- HfO₆S₂ (space group P3̄m1, No. 164): HSE06+D3(BJ) calculated direct gap E_g,dir 5.895 eV, median of the optical transition energies 10.66 eV
- GaInN₅Sc₃ (space group Imm2, No. 44), -3% equibiaxial strain in (001): DFT-HSE06 longest Ga–neighbour distance in the first coordination sphere 2.192 angstrom, lattice strain Δd/d_0 of the (001) planes 1.709 %
- V2NiRh (space group Cmcm): PBEsol+DMFT calculated bandgap energy 0.00 eV
- GeO₆PbSe (space group P312, No. 149), +1.5% [0001] uniaxial strain, lateral dimensions fixed: N12 E_strain 0.936 meV atom⁻¹, longitudinal stress in uniaxial tension (+) or compression (−) 2.192 GPa
- lanthanum titanium trioxide (space group Imma, No. 74), at the lattice parameters of LaGaO₃: EV93 near-Fermi-level density of states (DOS, window half-width ≈ 0.2 eV) 0.460 states/eV per atom
- Au2Ag4Sn3 (space group P-1): DFT-PBEsol a 4.966 angstrom, lattice parameter b 4.978 angstrom, length of lattice vector c 8.448 angstrom, crystal density 11.08 g/cc, mean nearest-neighbour distance 2.841 angstrom
- Co₃NiPd₂Pt₂ (space group I4̄m2, No. 119): DFT-r2SCAN ΔE_f -0.07 eV per atom
- Au₅Cr₃ (space group Cmmm, No. 65): DFT-PBEsol (remark: not the ground state) cell volume per atom 16.3 Å³ per atom
- AsCdGe₂HgP₃ (space group P1, No. 1), at the lattice parameters of ZnHgGe₂P₃As: DFT-r2SCAN mean nearest-neighbour distance 2.359 angstrom, avg. NN distance at the Cd site (4 neighbors) 2.521 angstrom
- Sr3CoN3 (space group Cmcm): DFT-HSE06 calculated bandgap energy 1.40 eV
- MgPd₅Sn (space group P4/mmm, No. 123): BLYP ΔE_f -0.50 eV per atom
- CoIrMgSn (space group F4̄3m, No. 216): HLE17 near-Fermi-level density of states (DOS, window half-width ≈ 0.2 eV) 0.436 states/eV per atom, average electron speed at the Fermi level 6.109 10⁵ m/s, spin polarisation of the electronic states near the Fermi level -6.02 %, max. atomic spin moment m_s 1.304 μ_B
- Mo₃Ta₂V₂ (space group C2/m, No. 12): DFT-PBEsol near-Fermi-level density of states (DOS, window half-width ≈ 0.2 eV) 0.773 states/eV per atom
- Ge₂O₆SnZn (space group R3, No. 146): TM (remark: doubtful: it includes the strain energy of another functional's geometry) ΔE_f -1.59 eV per atom
- SnReS4 (space group Pmma): DFT-PBEsol (remark: doubtful: the cells may differ in a second way, such as a distortion that only some of them made, so their differences needn't come from the stated change) cell volume per atom 19.6 Å³ per atom
- FeO₆Sn₂Zn (space group R3, No. 146): PET-OMat-S (machine-learned potential) lowest q = 0 optical phonon frequency ν_opt (minus sign if imaginary) 107.0 cm⁻¹
- HfIrSb (space group P-42m): DFT (LDA) near-Fermi-level density of states (DOS, window half-width ≈ 0.4 eV) 0.334 states/eV per atom
- chalcopyrite AGS: DFT-PBEsol (remark: doubtful) length of lattice vector c 10.49 angstrom [experiment: a = 5.763, c = 10.313 Å (single crystal, 298 K, X-ray diffraction)]
- Ga2STe2 (space group R-3m): DFT (LDA) calculated bandgap energy 0.00 eV
- Al₅As₄In₂Sb₃ (space group R3m, No. 160): PET-OMat-S (machine-learned potential) cell volume per atom 27.9 Å³ per atom
- Pb₃SnTe₄ (space group C2/m, No. 12), +1% equibiaxial strain in (001), other strain components zero: DFT-PBEsol (remark: doubtful) hole effective mass (harmonic mean over directions) 0.086 m_e
- BrCoLaNb₂O₇ (space group P4/mmm, No. 123), +1.5% equibiaxial strain in (001): DFT-PBEsol calculated bandgap energy 0.00 eV
- strontium zirconium oxide (space group Pnma, No. 62), +3% equibiaxial strain in (100), other strain components zero: DFT-PBEsol effective mass of electrons 0.66 m_e
- Cu₂Ga₂O₅Se₂Sr₃ (space group I4/mmm, No. 139), +1% [100] uniaxial strain: DFT-HSE06 calculated bandgap energy 1.03 eV